DFT results

Compound; Functional; Remark; Substitution energy (Sb taken from gaseous SbH3 minus 3/2 H2, Si returned to solid Si) [eV]; Segregation energy (from the like site 4.2 Å deep, negative if this site is favored) [eV]
Sb substituting for one Si atom 2.1 Å beneath the Ru/Si-terminated (110) surface of CsCl-type RuSi; RPBE on rescaled rev-vdW-DF2 geometries; the same calculation in rev-vdW-DF2 missed its lab check on pure metals; 1.47; -0.06